Calculated properties

With transition-state theory on PBEsol with r2SCAN+rVV10's prefactor, we obtain for an isolated H adatom on Al(111) (remark: the same calculation in r2SCAN+rVV10 missed its lab check on barriers; only a scale, as the barrier is under 3 kT) a hopping rate per path in the easiest direction at 400 °C of 1.2e+12 s⁻¹.
Calculations on an adlayer of atomic N on Cu(111) (0.9 nm² cell) with rev-vdW-DF2 (remark: the surface itself rearranges) yield a WF at 4.4 per nm² of 5.12 eV, a q_Bader per adsorbate (average, 4.4 nm⁻²) of -1.09 e, a WF at 6.7 per nm² of 5.21 eV and a q_Bader per adsorbate (average, 6.7 nm⁻²) of -1.09 e.
Calculations on a single gas-phase pair of neutral V and Xe atoms (state: lowest found, energy reference: free atoms) with scalar-relativistic Hartree-Fock (remark: not checked against measurements) yield an interatomic potential at 0.3 Å of 7912.8 eV, an interatomic potential at 0.35 Å of 5356.8 eV, an interatomic potential at 0.4 Å of 3779.8 eV, an interatomic potential at 0.45 Å of 2750.0 eV, an interatomic potential at 0.5 Å of 2017.0 eV and an interatomic potential at 0.6 Å of 1107.4 eV.
With DD-RSH-CAM, we obtain for a Ni interstitial in MgO a d_NN(Ni–O) at q = +4 of 1.77 Å, a d_NN(Ni–O) at q = +3 of 1.77 Å, a d_NN(Ni–O) at q = +2 of 1.80 Å, a d_NN(Ni–O) at q = +1 of 1.81 Å and a d_NN(Ni–O) at q = 0 of 1.79 Å.
Calculations on Cr on Al's site in CuAl2 (I4/mcm) with r²SCAN (remark: not checked against measurements) yield a formation energy above that of the most favorable Cr site, at the Cu-rich extreme where the formation energy of a native defect falls to zero of 0.00 eV, a formation energy above that of the most favorable Cr site, at the Al-rich extreme where the formation energy of a native defect falls to zero of 0.34 eV and a formation energy above that of the most favorable Cr site, for chemical potentials at the middle of their allowed range of 0.00 eV.
With r2SCAN+rVV10 on rescaled r2SCAN geometries, we obtain for ZrSi2 (Cmcm) a ΔE_f of -0.68 eV per atom. In the lab, ZrSi2 (Cmcm) shows a formation enthalpy of -159 kJ/mol (C49, 298 K).
Calculations on an As-for-O substitution in monoclinic HfO2 (substitutional on Wyckoff letter e (multiplicity 4), CN(Hf) = 3, CN(O) = 1, overall mean neighbour distance 2.19 Å) with r2SCAN with HSE06 band edges (remark: a further charge may be stable; this method missed its lab check) yield a maximum stable charge state of 5 e and a lowest value of q among the stable charge states of -1 e.
Calculations on the reaction Ru(tmm)(CO)3 → C7H5O3Ru* + H* (by C-H scission; Ru(tmm)(CO)3 = tricarbonyl(trimethylenemethane)ruthenium) at a full inhibitor layer of trimethoxy(propyl)silane (bound by Si(nPr)(OMe)3 → SiC6H15O3* + ½ H2; 1.9 per nm²) on bare Ru(0001) (1.57 nm² cell) with r2SCAN+rVV10 (remark: not checked against measurements; the inhibitors move aside, over an unknown barrier) yield a reaction energy before product desorption, relative to the separated reactants of -0.56 eV.
With dielectric-dependent range-separated hybrid r2SCAN, we obtain for substitutional Zr at the Cl site in a freestanding β-ZrNCl monolayer (remark: a shallow level, mostly set by the cell's size; depends on the cell's size; such values missed their lab check) a (+/0) defect level above the top of the valence band of 3.07 eV, a (+/0) defect level below the bottom of the conduction band of 0.81 eV and a charge-state transition energy E(+1/0) on the absolute vacuum scale of -4.90 eV.
Calculations on H2O adsorbed on a full inhibitor layer of acetylacetone (enol) (bound by Hacac + OH* → C5H7O2* + H2O; 4.1 per nm²) on amorphous MoO3 with 4.1 OH/nm² (model of the native oxide on Mo) (1.46 nm² supercell) with r2SCAN+rVV10 (remark: includes a rearrangement of the surface; one patch of a glass that a learned potential made; the inhibitor has turned some surface atoms into loose molecules, and may etch) yield a change in the cell's dipole moment on adsorption (positive if its positive end points outward) of -0.33 e Å and a ΔZPE for adsorption of 0.13 eV.
Calculations on calcium- and hafnium-codoped wurtzite AlN, with 4.17% and 4.17% of cation sites occupied, respectively (unstressed single-domain crystal, disorder represented by a single Al44Ca2Hf2N48 quasirandom cell) with HSE (remark: not checked against measurements) yield a piezoelectric constant e33 of 1.75 C m⁻², a piezoelectric constant e31 of -0.63 C m⁻², a piezoelectric constant e15 of -0.33 C m⁻² and a substrate-clamped piezoelectric coefficient (e31,f) of -1.26 C m⁻².
Calculations on the band of the antisymmetric deformation of SiH3 bonded to Ge (2 modes per cell) at the reacting site after the step SiH3Cl(g) → SiH3* + Cl* (at neighbouring atoms of two dimers in one row (bare Ge and bare Ge)) on otherwise H-covered Si(001)-2×1 (2.4 nm² cell) with rev-vdW-DF2 (remark: not checked against measurements; the product may have lower forms) yield an IR intensity per cell with the field normal to the surface of 3.1 km/mol.
With r²SCAN, we obtain for an As-for-Ga substitution in GaN (total magnetic moment 1 μB for q = +1 and 0 μB for q = 0) (remark: one charge is never the lowest (negative U); one vibration describes it poorly; from an extrapolated curve; such values missed their lab check) a HR factor, q = 0, starting at the q = +1 geometry of 22.
With r²SCAN, we obtain for an interstitial O2 molecule in amorphous In-Ga-Zn oxide (In:Ga:Zn = 1:4:1) (at a site beside a void where it rests at charge 0 as a triplet O2 molecule, with O bonded to no metal, and O bonded to no metal) (remark: a learned potential made the glass; not checked against measurements, and a related check on crystals missed; one site in one model) a defect correlation energy U_eff of -0.05 eV.
With r²SCAN, we obtain for a Zn atom (bonded to 5 O; 3.90 Å from the defect) at an O vacancy holding one H (charge -1; as H on metal; the missing O was bonded to 1 In, 1 Ga and 1 Zn; nearest metals Ga at 1.6 Å, In at 2.2 Å, Zn at 2.9 Å, In at 3.3 Å and In at 3.5 Å) in amorphous In-Ga-Zn oxide (In:Ga:Zn = 5:1:6) (remark: not checked against measurements; a learned potential made the glass; it may ionize in a larger cell; metals trap two of the electrons, and in HSE06 such forms are almost never as stable as charge +1; without the cell's charged background, about 0.2 eV higher per unit of positive charge; with the core hole its sign may differ) a Zn 1s BE shift (initial state only) vs. mean Zn BE of the defect-free film of -0.05 eV and an initial-state chemical shift of the Zn 1s XPS binding energy from the same atom's defect-free value of 0.03 eV.
With r²SCAN, we obtain for interstitial O at the Σ3 (111)[1-10] symmetric tilt grain boundary in CsCl-type NiAl (with 3.52 solute atoms per square nanometre) a shortest O–Al interatomic distance of 1.95 Å, a shortest O–Ni interatomic distance of 2.03 Å, a Bader charge of the O solute of -1.73 e and a Δδ_n (normal expansion, relative to clean GB) of 0.05 Å.
With r2SCAN-D4//ωB97X-D3(BJ), we obtain for H atom loss from gaseous SnH2(thf) upon electron attachment to leave SnH(thf)⁻ as weakly associated fragments (thf: tetrahydrofuran) (remark: not checked against measurements) a thermochemical threshold at 0 K of 1.69 eV.
Calculations on a Ga atom (neighbours O at 1.82, 1.83, 1.84 and 1.93 Å; nearest metal Ga at 3.09 Å) in a-InGaZnO (In:Ga:Zn = 1:3:2) (undefected host, quenched structure no. 5) with LAK ΔSCF on r2SCAN geometries (remark: not checked against measurements; a learned potential made the glass) yield a core-electron binding energy shift ΔCEBE of Ga 2p from the Ga mean in the defect-free film of -0.11 eV.
Calculations on an N vacancy near the interface of Si3N4 on the polar faces of GaN (3.4 Å into the amorphous Si3N4 from interface 1, the Ga face, (0001), of GaN against Si3N4, at a site bonded to 3 Si, Fermi level at the VBM of GaN, against N2 molecules) with HSE (remark: one site in one model; not checked against measurements) yield a formation energy of the defect with charge q = +1 of 2.74 eV, a formation energy of the defect with charge q = 0 of 5.48 eV and a formation energy of the defect with charge q = -1 of 8.61 eV.
Calculations on ScCu2 (I4/mmm) with TASK (remark: not checked against measurements) yield a ρ₀λ product along a (constant mean free path approximation) of 13.5 ×10⁻¹⁶ Ω m², a (ρ₀λ)_c, constant mean free path of 16.3 ×10⁻¹⁶ Ω m² and a (ρ₀λ)_avg, average over transport directions, constant mean free path of 14.3 ×10⁻¹⁶ Ω m².
Calculations on an O atom (bonded to 1 In, 1 Ga and 1 Zn; 3.93 Å from the defect) at an O vacancy (charge +2; the missing O was bonded to 1 In and 2 Ga; nearest metals In at 2.1 Å, Ga at 2.6 Å, Ga at 2.7 Å, Ga at 2.8 Å and Zn at 3.0 Å) in InGaZnO4 in the amorphous state with HSE06 on r2SCAN geometries (remark: such values missed their lab check; a learned potential made the glass; includes a lasting rearrangement of the glass; the sign means little, as η is near 1) yield a ¹⁷O quadrupolar coupling constant C_Q of 4.56 MHz.
Calculations on an O atom (neighbours Zn at 1.88 Å (which has 3 O), Zn at 2.09 Å (4 O), In at 2.13 Å (5 O), In at 2.26 Å (6 O); 2.23 Å from the defect) at an O vacancy (charge +2; the missing O was bonded to 1 Ga and 2 Zn; nearest metals Zn at 1.9 Å, Zn at 2.1 Å, Ga at 2.6 Å, Ga at 3.1 Å and Zn at 3.2 Å) in amorphous In-Ga-Zn oxide (In:Ga:Zn = 1:1:2) with r²SCAN (remark: not checked against measurements; a learned potential made the glass; without the cell's charged background, about 0.2 eV higher per unit of positive charge; with the core hole its sign may differ) yield an O 1s BE shift (initial state only) vs. mean O BE of the defect-free film of 0.29 eV and an initial-state chemical shift of the O 1s XPS binding energy from the same atom's defect-free value of 0.94 eV.
With r2SCAN-D4/SMD//B3LYP-D4, we obtain for the reaction of Cl2 with SiH(SiH3)3 in water to give SiH3Cl and SiHCl(SiH3)2 (un-ionized molecules at 1 M in pure water, without explicit solvation) (remark: checked against only a few measurements) a reaction free energy at 25 °C of -340.9 kJ/mol.
Calculations on the gas-phase dissociative electron attachment e⁻ + AsH2Et → AsHEt + H⁻ with ωB97M-V//ωB97X-D3(BJ) (remark: not checked against measurements) yield a thermochemical threshold at 0 K of 2.32 eV.